r2SCAN meta-GGA run on Cl solute at the Σ13(510)[001] symmetric tilt grain boundary of fcc Cu, substituting for Cu, 1.02 solute atoms per nm² finished: closest Cl-Cu approach = 2.27 Å, Bader charge of the Cl solute = -0.61 e, normal expansion relative to the clean grain boundary = 0.09 Å